First-principles data

mBJ gives cristobalite-type boron phosphate (+1.6% biaxial strain parallel to (001)) a theoretical band gap E$_g$ of 10.21 eV.

GGA-PBE gives CdCuC$_2$O$_6$ (R$\bar{3}$) a calculated density of 4.541 g/cc, a mean NN distance of 1.486 Å, a lattice parameter along the a axis of 4.850 Å, a c-axis lattice parameter of 15.94 Å and an average distance from the Cu site to its 6 nearest neighbors of 2.136 Å.

r²SCAN predicts that Al$_2$Ga$_4$N$_3$As$_3$ (P3m1) (-3% biaxial strain parallel to (0001)) has a density of states N(E) averaged over approximately E$_F$ ± 0.4 eV of 0.086 states/eV per atom, a strain-induced change in total energy of 19.13 meV/atom and an average in-plane stress (σ$_{xx}$ + σ$_{yy}$)/2 (tensile > 0) of -6.458 GPa.

GGA-PBE gives PtFeSi (Fdd2) a lattice parameter along the a axis of 9.481 Å, a b-axis lattice constant of 9.911 Å and a c-axis lattice parameter of 7.443 Å.

GGA-PBEsol predicts that a 2D form of Bi2SSeTe (isotropic in-plane strain of -1.5%) has a mean NN distance of 2.867 Å, a thickness t measured between outermost atomic centres of 7.254 Å, a shortest center-to-vertex distance in the Te coordination polyhedron of 3.195 Å and a longest center-to-vertex distance in the Te coordination polyhedron of 3.195 Å.

GGA-PBE gives YSc6InN8 (C2/m) (+2.4% uniaxial strain along [001]) a longest center-to-vertex distance in the N coordination polyhedron of 2.407 Å and a mean ε$_{trans}$ of -0.587 %.

BLYP predicts that Ba2TiSnO6 (P4/mmm) (+2% biaxial strain in the (001) plane) has a cell volume per atom of 14.9 Å³/atom.

GGA-PBEsol gives AgNi (R$\bar{3}$m) a cell volume per atom of 13.5 Å³/atom.

GGA-PBE gives Mg2CuZnO4 (Amm2) a density of states N(E) averaged over approximately E$_F$ ± 0.2 eV of 0.472 states/eV per atom, a spin polarisation in the vicinity of the Fermi level of -92.79 % and a highest spin magnetic moment among all atomic sites of 0.604 Bohr magnetons.

GGA-PBE predicts that InAlSb2 (P3m1) has a Hill-averaged shear modulus G$_H$ of 23.39 GPa, an isotropic Young's modulus in the Voigt–Reuss–Hill (VRH) scheme of 59.05 GPa, an elastic stiffness constant C$_{11}$ of 75.28 GPa, an elastic stiffness constant C$_{12}$ of 27.95 GPa and an elastic stiffness constant C$_{13}$ of 19.54 GPa.

rev-vdW-DF2 gives MnI2 (P-3m1) (at 8 GPa) (remark: not the ground state) a net spin moment of 1.67 μB/atom.

HSE06@PBE gives Na6AsPSe8 (P-4) (-0.75% biaxial strain in the (001) plane) a theoretical minimum direct energy gap of 1.490 eV.